DFT results

RPBE on r2SCAN+rVV10 geometries predicts that one Bi atom on free-standing graphene with a trivacancy (remark: the same calculation in r2SCAN+rVV10 missed its lab check) has an adsorption energy at the most stable site, relative to the isolated atom (positive = bound) of 3.35 eV, a transition-state energy for penetration relative to the free atom of -0.15 eV, an energy of the lowest-energy site referenced to the adatom on the pristine sheet of -3.46 eV and a relative energy of the pass-through transition state (zero: adatom on pristine sheet) of -0.26 eV.
RPBE on r2SCAN+rVV10 geometries predicts that Al adatom on free-standing 1H-MoS2 monolayer with a θ = 21.8° 5-7 tilt GB featuring S-S bonds (remark: the same calculation in r2SCAN+rVV10 missed its lab check) has an adsorption energy at the most stable site, relative to the isolated atom (positive = bound) of 3.22 eV and an energy of the lowest-energy site referenced to the adatom on the pristine sheet of -2.22 eV.
RPBE on rescaled r2SCAN geometries predicts that the W_Cu-H_i pair in Cu in Fm-3m (108-site supercell, pair separation 3.23 Å, 3 common host neighbors, H coordinated by 6 Cu) (remark: not checked against measurements) has a binding energy (positive for attraction) of -0.120 eV.
DFT (r2SCAN) gives the Al-O pair (Al on Si's site and O off-centre on a vacant Ni site) in NiSi in Pnma (MnP type structure, 96-site supercell, 1.81 Å apart, on lattice sites 2.36 Å apart, sharing no host neighbours, O beside 2 Si) (remark: not checked against measurements; may include binding to the vacancy beside O) a binding energy (positive for attraction) of 0.330 eV.
HSE06+rVV10 on r2SCAN+rVV10 geometries gives one Pd atom on free-standing monolayer 1H-MoS2 with a 21.8° tilt boundary of pentagons and heptagons, with S-S bonds (remark: the same calculation in r2SCAN+rVV10 missed its lab check) an adsorption energy at the most stable site, relative to the isolated atom (positive = bound) of 4.05 eV, a transition-state energy for penetration relative to the free atom of -2.61 eV, an energy of the lowest-energy site referenced to the adatom on the pristine sheet of -1.90 eV and a relative energy of the pass-through transition state (zero: adatom on pristine sheet) of -0.46 eV.
RPBE on r2SCAN+rVV10 geometries predicts that Cu/1H-MoS2 free-standing monolayer with a four-S vacancy cluster made of two adjacent empty columns (one Cu atom) (remark: the same calculation in r2SCAN+rVV10 missed its lab check; a lower state that displaces an atom of the sheet isn't counted) has an adsorption energy at the most stable site, relative to the isolated atom (positive = bound) of 2.45 eV and an energy of the lowest-energy site referenced to the adatom on the pristine sheet of -1.68 eV.
r2SCAN+rVV10 predicts that one Ir atom on free-standing monolayer h-BN with a six-atom hole (one ring) whose 6 rim atoms each carry one H (remark: this method missed its lab check; a lower state that displaces an atom of the sheet isn't counted) has an adsorption energy at the most stable site, relative to the isolated atom (positive = bound) of 1.38 eV, an adsorption energy at the most stable site relative to bulk Ir, negative if more stable than the bulk of 6.21 eV and an energy of the lowest-energy site referenced to the adatom on the pristine sheet of -0.31 eV.
HSE06+rVV10 on r2SCAN+rVV10 geometries gives Nb/1H-WS2 free-standing monolayer with a four-S vacancy cluster made of two adjacent empty columns (one Nb atom) (remark: the same calculation in r2SCAN+rVV10 missed its lab check) an adsorption energy at the most stable site, relative to the isolated atom (positive = bound) of 6.11 eV, a transition-state energy for penetration relative to the free atom of -3.40 eV, an energy of the lowest-energy site referenced to the adatom on the pristine sheet of -4.01 eV and a relative energy of the pass-through transition state (zero: adatom on pristine sheet) of -1.30 eV.
PBEsol on rescaled r2SCAN geometries predicts that the F-N pair (F off-centre on a vacant Al site and interstitial N) in Al in Fm-3m (108-site supercell, 3.16 Å apart, sharing no host neighbours, F beside 3 Al, N beside 3 Al) (remark: not checked against measurements; takes r2SCAN's k-mesh correction, which is too large for this functional; may include binding to the vacancy beside F; the interaction reaches far, so further shells and periodic images may matter) has a binding energy (positive for attraction) of -0.573 eV.
r2SCAN+rVV10 gives one Au atom on free-standing monolayer 1H-WSe2 with two neighbouring Se vacancies in the upper face (remark: this method missed its lab check) an adsorption energy at the most stable site, relative to the isolated atom (positive = bound) of 3.35 eV, a transition-state energy for penetration relative to the free atom of 1.23 eV, an adsorption energy at the most stable site relative to bulk Au, negative if more stable than the bulk of 0.46 eV, an E_TS for penetration vs. bulk Au of 5.04 eV, an energy of the lowest-energy site referenced to the adatom on the pristine sheet of -2.41 eV and a relative energy of the pass-through transition state (zero: adatom on pristine sheet) of 2.18 eV.
rev-vdW-DF2 on r2SCAN+rVV10 geometries predicts that one Mn atom on suspended single-layer 1H-MoSe2 with two vertically aligned Se vacancies, one per face (remark: the same calculation in r2SCAN+rVV10 missed its lab check) has an adsorption energy at the most stable site, relative to the isolated atom (positive = bound) of 2.96 eV and an energy of the lowest-energy site referenced to the adatom on the pristine sheet of -2.34 eV.
HSE06+rVV10 on r2SCAN+rVV10 geometries gives one Li atom on free-standing graphene with a six-atom hole (one ring) whose 6 rim atoms each carry one H (remark: the same calculation in r2SCAN+rVV10 missed its lab check; a site away from the opening is lower) an adsorption energy at the most stable site, relative to the isolated atom (positive = bound) of 1.11 eV and an energy of the lowest-energy site referenced to the adatom on the pristine sheet of 0.21 eV.
r2SCAN+rVV10 predicts that individual Sn atom on a free-standing graphene membrane with one C vacancy, its 3 undercoordinated neighbours replaced by N (remark: this method missed its lab check) has an adsorption energy at the most stable site, relative to the isolated atom (positive = bound) of 4.57 eV, a transition-state energy for penetration relative to the free atom of 0.85 eV, an adsorption energy at the most stable site relative to bulk Sn, negative if more stable than the bulk of -1.18 eV, an E_TS for penetration vs. bulk Sn of 4.24 eV, an energy of the lowest-energy site referenced to the adatom on the pristine sheet of -4.10 eV and a relative energy of the pass-through transition state (zero: adatom on pristine sheet) of 1.31 eV.
r2SCAN+rVV10 gives single W atom on suspended pristine single-layer 1H-MoS2, 6% biaxial tension applied (remark: this method missed its lab check) an adsorption energy at the most stable site, relative to the isolated atom (positive = bound) of 5.73 eV, a transition-state energy for penetration relative to the free atom of -3.24 eV, an adsorption energy at the most stable site relative to bulk W, negative if more stable than the bulk of 2.63 eV and an E_TS for penetration vs. bulk W of 5.12 eV.
HSE06+rVV10 on r2SCAN+rVV10 geometries gives Al adatom on freestanding 1T-PtSe2 (monolayer) with an isolated Pt vacancy (remark: the same calculation in r2SCAN+rVV10 missed its lab check; a much deeper state that heals the lattice may be missing; a lower state that displaces an atom of the sheet isn't counted) an adsorption energy at the most stable site, relative to the isolated atom (positive = bound) of 4.68 eV and an energy of the lowest-energy site referenced to the adatom on the pristine sheet of -2.86 eV.
HSE06+rVV10 on r2SCAN+rVV10 geometries predicts that a single Rh adatom on free-standing pristine graphene under 4% biaxial tensile strain (remark: the same calculation in r2SCAN+rVV10 missed its lab check) has an adsorption energy at the most stable site, relative to the isolated atom (positive = bound) of 1.68 eV and a transition-state energy for penetration relative to the free atom of 5.09 eV.